DFT results

According to SevenNet-0 (machine-learned potential), Zr2SrPbO6 (#225) has a ΔHf of -2.82 eV atom⁻¹.

According to PET-OMAD-S (machine-learned potential), TiSi2C3 (#156) (remark: doubtful: it includes the strain energy of another functional's geometry) has a ΔHf of 0.30 eV atom⁻¹.

According to LDA, 3R-MoSSe (R3m) has a ΔHf of -0.91 eV atom⁻¹.

At the LDA level, InB2As3 (#42) shows a ΔHf of 0.48 eV atom⁻¹.

According to PET-OMat-S (machine-learned potential), Rh4WTi (#216) has a ΔHf of -0.02 eV atom⁻¹.

According to LDA, ScGe2InTe5 (#156) has a ΔHf of -0.43 eV atom⁻¹.

At the MS2 level, V6PN2 (P-31c) (remark: doubtful: it includes the strain energy of another functional's geometry) shows a ΔHf of -0.66 eV atom⁻¹.

According to r2SCAN, ordered W0.5Mo0.5N (#164) (remark: doubtful: it includes the strain energy of another functional's geometry) has a ΔHf of -0.40 eV atom⁻¹.

According to vdW-DF, NbVO4 (#14) (remark: doubtful: it includes the strain energy of another functional's geometry) has a ΔHf of -2.57 eV atom⁻¹.

Experimentally, Ge3N4 (phase not stated) has a formation enthalpy of -0.0935 eV/atom (298 K). According to LDA, phenacite-type Ge3N4 has a ΔHf of -0.47 eV atom⁻¹.

At the r2SCAN level, Na3AsS4 (#215) shows a ΔHf of -0.89 eV atom⁻¹.

At the PET-OMat-S (machine-learned potential) level, Mg2Cd4S3Se3 (#156) shows a ΔHf of -0.86 eV atom⁻¹.